Calculated properties

With RPBE//rev-vdW-DF2, we obtain for the H-transfer step from adsorbed H2O to the Ir(211) surface, H2O* → OH* + H* (remark: not checked against measurements) a reaction energy with each species adsorbed separately of -0.65 eV.
With rev-vdW-DF2, we obtain for SiCl2I(ads) on NbSi2(10-12) with Si termination a minimum bond length from adsorbed-species silicon to surface niobium of 2.58 angstrom, a minimum bond length from adsorbed-species iodine to surface silicon of 3.06 angstrom, a minimum bond length from adsorbed-species iodine to surface niobium of 3.11 angstrom, an intra-adsorbate Cl–Si bond length of 2.10 angstrom and an intra-adsorbate Si–I bond length of 2.72 angstrom.